Calculated properties

- wurtzite BeO in P63mc, vacancy of Be next to a vacancy of O, charge -2, atom: Be with 3 O at 1.69 to 1.71 Å, 1.5 Å from the defect: HSE06 ΔSCF on r2SCAN geometries (remark: such values missed their lab check, which had only other elements) core-level Be 1s binding-energy shift (relative to the perfect crystal) -1.96 eV